Ti<sub>9</sub>Zn<sub>3</sub>CN<sub>2</sub> (P-3m1)
functional: DFT-LDA
remark: doubtful: it includes the strain energy of another functional's geometry
ΔE<sub>mix</sub> vs. Pm-3m Ti<sub>3</sub>ZnN and Pm-3m Ti<sub>3</sub>ZnC: -1.917 meV per atom

WRh<sub>3</sub> (P6<sub>3</sub>/mmc), Ir-on-Rh substitution, sublattice concentration 1/18
functional: MACE-MPA-0 (machine-learned potential)
substitutional energy: -0.14 eV

Pd<sub>3</sub>Ni<sub>5</sub> (R-3m)
functional: PBEsol+DMFT
long-time d-shell moment in the paramagnet (maximum over sites): 0.653 μB
largest unscreened (instantaneous) d-shell local moment: 1.067 μB

K<sub>2</sub>TlSbCl<sub>6</sub> (R3), neutral Cl vacancy (site 1 of 2), 30-atom host supercell
functional: mBEEF
cell spin magnetic moment: 1.001 μB
largest on-site spin moment: 0.366 μB

InGa2AlSe4 (P3m1), Zn substituting for Al (next to 1 In and 3 Se), 1 in 6
functional: rVV10
remark: doubtful
cell spin magnetic moment: 0.114 μB
largest on-site spin moment: 0.011 μB

Pd4Te (P-421c), (001) surface, 14.4 Å film
functional: DFT (PBEsol)
work function φ: 4.79 eV

ordered Sn<sub>0.5</sub>Ge<sub>0.0625</sub>Si<sub>0.4375</sub> (P-4), neutral interstitial Si, 32-site supercell, all Δμ = 0 relative to the elemental phases
functional: rMS-RPBEl
remark: doubtful: it includes the strain energy of another functional's geometry
defect formation energy: 2.86 eV

SrRu<sub>4</sub>Sb<sub>12</sub> (Im-3), Ge-on-Sb substitution, sublattice concentration 1/24
functional: HSE06 hybrid DFT
substitutional energy: 0.73 eV

RbNbS3 (Cm), Bi substituting for S (site 3 of 4), 1 in 18
functional: DFT-LDA
remark: doubtful: it includes the strain energy of another functional's geometry
substitutional energy: 2.05 eV

Ta<sub>3</sub>Ru<sub>4</sub>Al (P4/mmm), Ge-on-Al substitution, sublattice concentration 1/4
functional: MS-PBEl
remark: doubtful: it includes the strain energy of another functional's geometry
substitutional energy: 1.20 eV

wurtzite-stannite Cu<sub>2</sub>CdSiSe<sub>4</sub>
functional: HLE16
calculated largest eigenvalue gap in the neighborhood of the Fermi level: 1.489 eV
calculated E<sub>LUMO</sub> − E<sub>HOMO</sub>: 1.489 eV

CoPt<sub>3</sub>Ni<sub>3</sub> (Imm2), (010)-oriented surface, 5.4 Å slab
functional: EAM (force field)
specific surface energy: 2.32 J/m2

Pt<sub>5</sub>Ag (P4/mmm), (110)-oriented surface, 9.8 Å slab
functional: EAM (force field)
specific surface energy: 2.02 J/m2

4Hb-TaS2 (P63/mmc), Ni substituting for Ta (site 1 of 2), 25% Ni
functional: DFT (PBEsol)
density of states within about 0.4 eV of the Fermi energy: 0.484 states/eV per atom
cell spin magnetic moment: 0.000 μB
largest on-site spin moment: 0.000 μB

Hf2Co3Ge (P63/mmc), (10-10) surface, 12.9 Å film
functional: HSE06 hybrid DFT
density of states within about 0.2 eV of the Fermi energy: 0.498 states/eV per atom

B19 VPt (Pmma), (001)-oriented surface, 4.7 Å slab
functional: DFT (PBEsol)
work function φ: 5.21 eV

TiCoSi (P31m), Lu-on-Ti substitution, sublattice concentration 1/9
functional: r2SCAN+SOC
substitutional energy: 0.78 eV

CsGeSbBr6 (P312)
functional: PET-MAD-S 1.6 (machine-learned potential)
compression modulus: 16 GPa

NbRhNi (Amm2), (010)-oriented surface, 7.2 Å slab
functional: r2SCAN+rVV10
specific surface energy: 3.00 J/m2

tetragonal STO, N-on-O substitution (6-fold site), sublattice concentration 1/24
functional: vdW-DF-cx
remark: doubtful: it includes the strain energy of another functional's geometry
substitutional energy: 5.01 eV

Co2AlSi (P4/mmm), (110) surface, 3.8 Å film
functional: SCAN+rVV10
remark: doubtful: it includes the strain energy of another functional's geometry
specific surface energy: 2.22 J/m2

Pb<sub>5</sub>S<sub>2</sub>SeTe<sub>2</sub> (C2/m), (010)-oriented surface, 4.4 Å slab
functional: DFT-LDA
IP: 4.78 eV

NbVSn2S6Se2 (Cm)
functional: DFT (PBEsol)
net magnetic moment μ: 0.10 μB/atom

AuSnBi<sub>2</sub> (Pmmn), (100)-oriented surface, 7.8 Å slab
functional: optB88-vdW
work function φ: 4.39 eV

Ba<sub>4</sub>NiSbO<sub>8</sub> (P2/m), Sr-on-Ba substitution (site 2 of 2), sublattice concentration 1/8
functional: HSE06 hybrid DFT
remark: doubtful: it includes the strain energy of another functional's geometry
substitutional energy: -0.08 eV

Y<sub>2</sub>CoAl<sub>4</sub>Ge<sub>2</sub> (I4/mmm), (101)-oriented surface, 8.0 Å slab
functional: r2SCAN+rVV10
work function φ: 3.96 eV

SrSnO<sub>3</sub> (strontium stannate) (Imma), Ca-on-Sr substitution, sublattice concentration 1/6
functional: r2SCAN meta-GGA
length of lattice vector a: 5.721 angstrom
lattice constant b: 8.041 angstrom
c-axis length: 5.744 angstrom
average of the 5 shortest interatomic distances from the doping site: 2.444 angstrom
volumetric strain based on volume per atom: -0.899 %

Ba<sub>2</sub>Mg<sub>4</sub>Sn<sub>3</sub>Ge (P-4m2), neutral Sn vacancy (4-fold site), 30-site supercell, all Δμ = 0 relative to the elemental phases
functional: MACE-MPA-0 (machine-learned potential)
defect formation energy: 0.66 eV

ordered Cu<sub>2</sub>Te<sub>0.5</sub>Se<sub>2.5</sub> (Pmmn), P-on-Se substitution (next to 4 Cu), sublattice concentration 1/20
functional: PET-MAD-S 1.6 (machine-learned potential)
substitutional energy: 0.93 eV

IrAl<sub>6</sub>Si<sub>2</sub> (P-62m), (10-10)-oriented surface, 5.8 Å slab
functional: r2SCAN meta-GGA
average distance from each atom to its closest neighbor: 2.503 angstrom
film thickness t from the outermost nuclear positions: 4.121 angstrom
separation of the closest pair of atoms: 2.459 angstrom

AgCu (Cmmm), (001) surface, 6.9 Å film
functional: r2SCAN meta-GGA
remark: doubtful: the k-mesh, or the interpolation on it, may be too coarse
density of states within about 0.2 eV of the Fermi energy: 0.225 states/eV per atom

TiCoNiCu (P4mm), (110) surface, 6.3 Å film
functional: DFT (PBEsol)
specific surface energy: 2.20 J/m2